| Crystal | Symmetry | Case | Functional | Remark | Result |
|---|---|---|---|---|---|
| diamond-cubic Ge | Fd-3m | P on Ge's site next to interstitial H, at the measured lattice, charge 0, C3v symmetry, local vibrational mode: the 2nd highest of 4, a bend or wag of H across its bond to Ge, 2-fold degenerate | RPBE | the structure may be metastable in r2SCAN | harmonic wavenumber for a supercell of 64 lattice sites with single-k-point sampling 691 1/cm |
| β-Si3N4 | P63/m | C on N's site next to C on Si's site, charge -1, Cs symmetry, local vibrational mode: the only one found about its light atoms, shared by the defect's C and C | RPBE at r2SCAN's lattice | further local modes may be missing | harmonic wavenumber ν̃ 1472 1/cm |